Calculated properties

## Na2FeGeS4 (I-4)
r2SCAN shifted to the HSE06 gap results
photon energy hν at the 1 per micron onset of direct absorption: 2.84 eV
calculated energy difference ΔE (absorption onset minus band gap): 0.05 eV
photon energy hν at the 10 per micron onset of direct absorption: 2.87 eV
α_direct at λ = 589 nm: 0.00 per μm
maximum theoretical PV efficiency for a 0.5-micrometer-thick absorber (direct absorption only): 6.3 %

## Be2 F5 Tl1 (#15)
r2SCAN shifted to the HSE06 gap results
photon energy hν at the 1 per micron onset of direct absorption: 6.81 eV
calculated energy difference ΔE (absorption onset minus band gap): 0.86 eV
photon energy hν at the 10 per micron onset of direct absorption: 6.87 eV
α_direct at λ = 589 nm: 0.00 per μm
maximum theoretical PV efficiency for a 0.5-micrometer-thick absorber (direct absorption only): 0.0 %

## La1 Np1 O6 Sr2 (#14)
r2SCAN shifted to the HSE06 gap results
photon energy hν at the 1 per micron onset of direct absorption: 4.18 eV
calculated energy difference ΔE (absorption onset minus band gap): 0.96 eV
photon energy hν at the 10 per micron onset of direct absorption: 5.70 eV
α_direct at λ = 589 nm: 0.00 per μm
maximum theoretical PV efficiency for a 0.5-micrometer-thick absorber (direct absorption only): 0.4 %

## Cr1 La1 Mg1 O6 Sn1 (#7)
r2SCAN+U shifted to the HSE06 gap results
photon energy hν at the 1 per micron onset of direct absorption: 4.50 eV
calculated energy difference ΔE (absorption onset minus band gap): 0.41 eV
photon energy hν at the 10 per micron onset of direct absorption: 5.95 eV
α_direct at λ = 589 nm: 0.00 per μm
maximum theoretical PV efficiency for a 0.5-micrometer-thick absorber (direct absorption only): 0.0 %